Calculated properties

ωB97X-D3(BJ) gives gaseous Ti(MeCp)F3⁻ (doublet, anion of: trifluoro(methylcyclopentadienyl)titanium) a smallest F-Ti-MeCp angle of 109 degrees and a largest F-Ti-MeCp angle of 126 degrees.